First-principles data

Ti6PtSb2 (space group P-62m) was studied in r²SCAN, where its small-sphere absorption in water over the 400–700 nm range equals 14 μm²/μm³ and its small-sphere absorption in water over the 700–1350 nm range equals 4.2 μm²/μm³. RhPd$_2$In$_4$ (space group #139) was studied in r²SCAN, where its single-crystal elastic constant C11 equals 151 GPa, its single-crystal elastic constant C12 equals 108 GPa, its single-crystal elastic constant C13 equals 107 GPa, its single-crystal elastic constant C33 equals 147 GPa, its single-crystal elastic constant C44 equals 58.0 GPa and its single-crystal elastic constant C66 equals 51.8 GPa. Within r²SCAN, Pd$_7$ZnAs$_2$ (space group #139) is found to have a shear modulus G of 46.1 GPa, an elastic modulus of 126 GPa, a Poisson coefficient of 0.37, a ρ$_{calc}$ of 10.1 g cm⁻³, a bulk modulus of 158 GPa and a universal anisotropy factor A$_U$ of 0.34. La$_2$Ni$_4$AlSi$_3$ (space group #115) was studied in r²SCAN, where its E$_{form}$ equals -0.7 eV/atom. K2Sc(CO3)(PO4) (space group P21/m) was studied in r2SCAN shifted to the HSE06 gap, where its optical absorption edge at 1 μm⁻¹ (direct transitions only) equals 6.58 eV, its computed offset of the absorption onset above the band gap equals 0.05 eV, its optical absorption edge at 10 μm⁻¹ (direct transitions only) equals 7.14 eV, its linear absorption coefficient (direct transitions, 589 nm) equals 0.00 per μm and its photovoltaic efficiency limit of a 0.5 μm film from direct optical transitions equals 0.0 %. Within r²SCAN, TlCoMnSe$_3$ (space group #11) is found to have a minimum Co–Se interatomic distance of 2.38 Å, a minimum Mn–Se interatomic distance of 2.51 Å and a minimum Tl–Se interatomic distance of 3.29 Å. Within r2SCAN+U shifted to the HSE06 gap, CrO₈RuSr₄ (space group Cmmm, #65) is found to have a computed offset of the absorption onset above the band gap of 0.21 eV, an optical absorption edge at 10 μm⁻¹ (direct transitions only) of 2.18 eV, a linear absorption coefficient (direct transitions, 589 nm) of 1.3 per μm and a photovoltaic efficiency limit of a 0.5 μm film from direct optical transitions of 18.7 %. TiTa3Fe8 (space group R3m) was studied in r²SCAN, where its number of electrons in occupied 3d states per Ti atom equals 2.9, its occupied Ti 3d band center relative to the Fermi level equals -2.19 eV, its number of electrons in occupied 5d states per Ta atom equals 4.1, its occupied Ta 5d band center relative to the Fermi level equals -2.66 eV, its number of electrons in occupied 3d states per Fe atom equals 6.7 and its occupied Fe 3d band center relative to the Fermi level equals -2.77 eV. Sr$_2$CaPd$_4$Ge$_3$ (space group #115) was studied in r²SCAN, where its single-crystal elastic constant C11 equals 112 GPa, its single-crystal elastic constant C12 equals 51.7 GPa, its single-crystal elastic constant C13 equals 64.9 GPa, its single-crystal elastic constant C33 equals 108 GPa, its single-crystal elastic constant C44 equals 25.9 GPa and its single-crystal elastic constant C66 equals 28.9 GPa. Within r²SCAN, Fr$_2$OsO$_2$F$_4$ (space group #12) is found to have a magnetization M of 0.0 Bohr magnetons per atom. Within r²SCAN, PdSiSe (space group #29) is found to have a bulk modulus divided by modulus of rigidity of 1.89, a compressional wave velocity of 5.45 km s⁻¹, a transverse wave speed c$_T$ of 3.04 km s⁻¹, an average acoustic velocity of 3.38 km s⁻¹, a T$_D$ of 385 K and a lower limit of lattice thermal conductivity of 0.94 W/m-K. La$_2$AuZnGe$_2$ (space group #25) was studied in r²SCAN, where its logarithmic derivative of the magnetic moment with respect to volume equals 1.56 and its bulk modulus equals 79.8 GPa.